[PBEsol on r²SCAN geometries] Ti₃AlC(001)/monoclinic HfO₂(001)/Ti₃AlC(001), F on C's site (2.1 Å into the electrode from the electrode's outer plane; nearest its centre are F at 0.0 Å, Ti at 2.1 Å and Ti at 2.1 Å) in a stack (remark: atoms' shifts narrowly missed their lab check; one small model of the interface; includes a wider rearrangement of the stack; the stack's own moments are left out): defect-induced Ti 2p core-level binding energy shift (initial-state approximation, single atom at 2.1 Å from the defect centre, 3rd highest in value of 3 groups there) = 0.08 eV, initial-state Ti 2p binding-energy shift caused by the defect, mean over 2 atoms 2.1 Å from the defect's centre, the 2nd highest in value of 3 sorts there = 0.16 eV, initial-state Ti 2p binding-energy shift caused by the defect (mean over 2 atoms 2.1 Å from the defect's centre, the highest in value of 3 sorts there) = 0.23 eV, initial-state Ti 2p BE with the defect minus that without it, for one atom 3.2 Å from the defect center = 0.41 eV, defect-induced Al 2p core-level binding energy shift (initial-state approximation, single atom at 3.5 Å from the defect centre, 3rd highest in value of 3 groups there) = -0.09 eV, initial-state Al 2p binding-energy shift caused by the defect, mean over 4 atoms 3.5 Å from the defect's centre, the 2nd highest in value of 3 sorts there = 0.04 eV
[PBEsol on r²SCAN geometries] TiN(001)/a-SiO₂/TiN(001) stack with 1.7 extra O atoms per nm², Ti on Si's site (2.1 Å into the amorphous SiO2 from the electrode's outer plane; nearest its centre are Ti at 0.0 Å, O at 1.9 Å and O at 1.9 Å) in a stack (remark: atoms' shifts narrowly missed their lab check; one small model of the interface): initial-state Ti 2p BE shift due to the defect for the atom with the lower of 2 distinct values 2.9 Å from its center = 0.01 eV, defect-induced chemical shift of the titanium 2p binding energy (initial state, one atom, higher-valued of 2 environments at 2.9 Å from the defect centre) = 0.09 eV, initial-state Ti 2p BE with the defect minus that without it, for one atom 3.1 Å from the defect center = -0.20 eV, initial-state Si 2p BE with the defect minus that without it, for one atom 3.2 Å from the defect center = -0.47 eV, initial-state O 1s BE with the defect minus that without it, for one atom 3.3 Å from the defect center = -0.36 eV, initial-state Ti 2p BE with the defect minus that without it, for one atom 3.3 Å from the defect center = -0.06 eV
[PBEsol on r²SCAN geometries] stack of HfO₂ (monoclinic, (010) orientation) between TiN(001) electrodes with its oxygen content raised by 7.5 atoms/nm², interstitial F (0.6 Å outside the electrode's outer plane; nearest its centre are F at 0.0 Å, Ti at 2.0 Å and Ti at 2.1 Å) in a stack (remark: atoms' shifts narrowly missed their lab check; one small model of the interface; includes a wider rearrangement of the stack; atoms move off their sites): initial-state Ti 2p BE with the defect minus that without it, for one atom 2.0 Å from the defect center = -0.31 eV, initial-state Ti 2p BE with the defect minus that without it, for one atom 2.1 Å from the defect center = 0.01 eV, initial-state N 1s BE shift due to the defect for the atom with the lower of 2 distinct values 2.4 Å from its center = -0.56 eV, defect-induced chemical shift of the nitrogen 1s binding energy (initial state, one atom, higher-valued of 2 environments at 2.4 Å from the defect centre) = -0.12 eV, initial-state Ti 2p BE with the defect minus that without it, for one atom 2.5 Å from the defect center = -0.32 eV, initial-state O 1s BE shift due to the defect for the atom with the lower of 2 distinct values 2.5 Å from its center = -0.21 eV